Computed values

compound & symmetry & system & theory & remark & result & measured \\
\hline
PdNi7Si8 & Cm & +1% biaxial strain in the (010) plane & GFN1-xTB (tight binding) & doubtful: it relaxed to a cell whose proportions differ from the given one's by over 8% & E$_{strain}$ 0.902 meV/atom; mean in-plane stress (negative in compression) 1.094 GPa & - \\
CrPt$_3$As$_2$ & Ibam & - & r2SCAN+rVV10 & not the ground state & total magnetic moment per atom 0.47 μ_B/atom & - \\
Cs2Rh2NiS4 & Cm & - & PET-OMat-S (machine-learned potential) & - & incompressibility 23 GPa & - \\
Co5Pd & P-3m1 & - & PBEsol & - & lattice parameter a 2.530 Å; lattice parameter c 12.20 Å; density ρ 9.849 g/cm³; mean nearest-neighbor separation 2.446 Å & - \\
MgSiO3 post-perovskite & Cmcm & +2.4% uniaxial strain along [100], other dimensions held & WC & - & theoretical E$_g$^dir 4.762 eV & unstrained MgSiO3 (enstatite, Pbca): band gap = 8.8 eV (300 K, normal-incidence specular reflectance) \\
ordered Ta$_{0.625}$Nb$_{0.375}$ & P4/mmm & - & SevenNet-l3i5 (machine-learned potential) & - & elastic modulus C$_{44}$ 7.57 GPa; Poisson's ratio (Voigt–Reuss–Hill average) 0.462; aggregate compressional wave velocity V$_P$ 3.964 km/s; v$_t$ (polycrystal) 1.059 km/s; Debye temperature derived from elastic moduli 136.5 K & - \\
CsPbSiO3F & P-6m2 & - & WC & - & theoretical E$_g$^dir 3.446 eV & - \\
Hf$_2$VS$_6$ & R$\bar{3}$ & - & vdW-DF2 & - & spin polarization near the Fermi level 96.53 %; highest spin magnetic moment among all atomic sites 1.209 μB & - \\